Simulation summary

MN15 run on Pb4SSe3SnTe [No. 6] (remark: doubtful: it includes the strain energy of another functional's geometry) finished: mixing energy relative to Pb4SnSe3Te2 and Pb4SnSe3S2 in the R3m structure = 15.33 meV/atom